Calculated properties

r2SCAN+rVV10 predicts that a surface Rh atom (bonded to 9 Rh, and to C and Ru of the adsorbate; 0.2 Å above the adsorbate-free surface's top heavy atom) beside intact adsorbed Ru(EtCp)2 on adsorbate-free Rh(111) (coverage = 1.01/nm2) (remark: partly dissociated, with a bond stretched by over 18%) has a minimum bond distance r<sub>min</sub>(Rh–Rh) of 2.66 Å, a maximum bond distance r<sub>max</sub>(Rh–Rh) of 2.80 Å, a r(Rh_surf–C_ads) of 2.07 Å and a r(Rh_surf–Ru_ads) of 2.68 Å.